DFT results

According to r2SCAN ΔSCF, a substitutional C impurity at the O site neighboring Cu in an interstitial position in monoclinic hafnium dioxide (P2_1/c, No. 14) (charge -1, on the O site with 4 Hf at 2.14 to 2.25 Å, atom: Cu with 3 O at 1.90 to 2.44 Å, 1 C at 1.92 Å and 5 Hf at 2.57 to 2.81 Å, part of the defect) (remark: such values missed their lab check, which had only other elements) has a Cu 2p core-level binding energy shift relative to substitutional Cu on the Hf site in charge state -3 of 2.90 eV, an initial-state contribution to the Cu 2p core-level shift relative to substitutional Cu on the Hf site in charge state -3 of 3.72 eV and a final-state contribution to the Cu 2p core-level shift relative to Cu on the Hf site in charge state -3 of -0.82 eV.